r2SCAN+rVV10 predicts that Li$_2$C$_5$O$_5$·2H$_2$O [No. 15] has a hole DOS effective mass of 4.3 m₀, an effective valence band density of states (300 K) of 2.2e+20 per cm³ and a splitting of the top two valence bands of 0.44 eV.